At the RPBE level, a sheet of 3R-NbS2 in R3m (2-layer slab) shows a D(E) averaged from about 0.2 eV below to about 0.2 eV above EF of 0.860 states/eV per atom. As measured, Rh3Hf (Pm-3m) has a = 3.912 Å (Cu3Au type). At the DFT-r2SCAN level, L12 Rh3Hf shows a unit-cell parameter a of 3.913 Å. Measurements on undoped SnO2 (rutile, P42/mnm) find a band gap of 3.5 eV. At the PBE+D3 level, Ga at the Sn position (site 2 of 2) in SnO2 (tin oxide) in Cmmm (doped at 1 in 8, biaxially strained by -2.4% in the (110) plane) shows a calculated largest spacing between adjacent energy levels near the Fermi level of 1.224 eV and a calculated energy gap between occupied and unoccupied states of 0.000 eV. At the DFT-r2SCAN level, a (111)-oriented surface of NiSi2 (nickel silicide) in Fm-3m (6.3 Å thick film) shows a D(E) averaged from about 0.2 eV below to about 0.2 eV above EF of 0.424 states/eV per atom.